OH-terminated amorphous HfO₂ (6.7 OH nm⁻²), reaction MoCl5 → MoCl4* + Cl* at a full inhibitor layer of trimethoxy(propyl)silane (bound by Si(nPr)(OMe)3 + H* → SiC5H13O2* + CH4O; 2.5 per nm²), 1.19 nm² cell, gas at 10 Pa
functional: transition-state theory on optB88-vdW//r²SCAN+rVV10
remark: not checked against measurements; from a constrained structure, not a true saddle; one patch of a glass that a learned potential made; with estimated vibrations
Arrhenius activation energy at 400 °C, relative to the adsorbed state: 1.68 eV
log10 k_fwd (k_fwd in s⁻¹, adsorbed reactant) at 400 °C: -1.8
log10 γ (γ = reaction probability per collision) at 400 °C: -13.3

clean TiN(100) surface, reaction Ru(EtCp)(NC4H4) → C11H12NRu* + H* (by C-H scission, on the surface's metal atoms; Ru(EtCp)(NC4H4) = (ethylcyclopentadienyl)(pyrrolyl)ruthenium) at a full inhibitor layer of acetylacetone (enol) (bound by Hacac → C5H7O2* + ½ H2; 3.4 per nm²), 1.78 nm² cell, gas at 10 Pa
functional: transition-state theory on r²SCAN+rVV10
remark: not checked against measurements; from a constrained structure, not a true saddle; its electronic state is in doubt; with estimated vibrations
Arrhenius activation energy at 250 °C, relative to the adsorbed state: 4.61 eV
log10 of the frequency factor for reaction of the adsorbed molecule in s⁻¹ at 250 °C: 13.1
log10 k_fwd (k_fwd in s⁻¹, adsorbed reactant) at 250 °C: -31.3